Computed values

formula & symmetry & functional & result \\
\hline
SrPrCuSe2S & Cmcm & r2SCAN meta-GGA & VB1–VB2 splitting 0.00 eV \\
Ba2RhIrO6 & C2/m, monoclinic & r2SCAN meta-GGA & shortest Ir–O distance 1.97 angstrom; shortest Rh–O distance 2.03 angstrom; shortest Ba–O distance 2.60 angstrom \\
Cs3RbCo2Cl8 & P-3m1 & r2SCAN+U+rVV10 & density-of-states mass of conduction electrons 12 m_0; N_c at 300 K 1.1e+21 cm^-3; ΔE to next CB (same spin) 0.22 eV; m_h* 27 m_0; hole density-of-states effective mass 16 m_0; effective DOS N_v (T = 300 K) 1.7e+21 cm^-3 \\
Pd3InP & P1, triclinic & r2SCAN meta-GGA & optical reflectivity R at 450 nm 48 %; optical reflectivity R at 550 nm 52 %; optical reflectivity R at 633 nm 55 %; optical reflectivity R at 650 nm 56 % \\
Rb2K2P3 & Cmcm, orthorhombic & r2SCAN+rVV10 & average Bader volume per Rb atom 30.4 Å^3; average Bader volume per K atom 23.6 Å^3; average Bader volume per P atom 37.4 Å^3 \\
CsVO2(SeO3) & P21, monoclinic & r2SCAN meta-GGA & formation energy relative to the convex hull 0.0 meV atom⁻¹; cohesive energy (E_coh) 4.66 eV/atom; volumetric mass density 3.83 g/cm^3 \\
Zr6RhIn2 & P-62m, hexagonal & r2SCAN meta-GGA & interband contribution to ε_2 at 0.5 eV 67; interband contribution to ε_2 at 0.75 eV 38; interband contribution to ε_2 at 1 eV 28; interband contribution to ε_2 at 1.25 eV 24; interband contribution to ε_2 at 1.5 eV 22; interband contribution to ε_2 at 2 eV 20 \\
Sr2EuPaO6 & C2/m, monoclinic & r2SCAN meta-GGA & effective DOS N_v (T = 300 K) 4.1e+19 cm^-3; separation of the two highest valence bands in the VBM spin channel 0.24 eV; E_VBM − E_VBM(opposite spin) 0.75 eV \\
Ba6AmO8 & Fm-3m, cubic & r2SCAN meta-GGA & local magnetic moment on Am 4.63 Bohr magnetons \\
Bi3Se4 & C2/m, monoclinic & r2SCAN+rVV10 & optical reflectivity R at 450 nm 53 %; optical reflectivity R at 550 nm 50 %; optical reflectivity R at 633 nm 45 %; optical reflectivity R at 650 nm 45 % \\
Ni2RhTe6 & P-31m, trigonal & r2SCAN+rVV10 & volume-normalised absorption cross-section of a small spherical particle in water over 400–700 nm 17 μm²/μm³; volume-normalised absorption cross-section of a small spherical particle in water over 700–1350 nm 4.5 μm²/μm³ \\
CoFeV4O12 & P1, triclinic & r2SCAN+U & average on-site plus induced spin moment μ_s per Co 3 Bohr magnetons; average on-site plus induced spin moment μ_s per Fe 4 Bohr magnetons \\
HfNbSn & P4/nmm, tetragonal & r2SCAN meta-GGA & n(Hf 5d) per atom summed over filled states 3.1; normalized first moment of the occupied Hf 5d projected density of states about E_F -1.93 eV; n(Nb 4d) per atom summed over filled states 4.3; normalized first moment of the occupied Nb 4d projected density of states about E_F -2.00 eV; n(Sn 5s) per atom summed over filled states 1.2; normalized first moment of the occupied Sn 5s projected density of states about E_F -8.38 eV \\
Li4TiOsO6 & C2, monoclinic & HSE06 hybrid DFT & calculated bandgap 2.2 eV \\
Tl2CdBr4 & Pbam, orthorhombic & r2SCAN+rVV10 shifted to the HSE06 gap & index of refraction for a-polarized light (589 nm) 2.27; refractive index n along [010] at λ = 589 nm 2.18; refractive index n in the crystallographic c direction at λ = 589 nm 2.19 \\
Sc3CoAl & C2/m, monoclinic & r2SCAN meta-GGA & electric field gradient (EFG) V_zz at cobalt nuclei 3.42 ×10²¹ V/m²; electric field gradient asymmetry η at the cobalt nucleus 0.77; magnitude of C_Q(Co) 34.7 MHz; highest ν_NQR(Co) 6.98 MHz; electric field gradient (EFG) V_zz at aluminum nuclei 1.35 ×10²¹ V/m²; electric field gradient asymmetry η at the aluminum nucleus 0.60 \\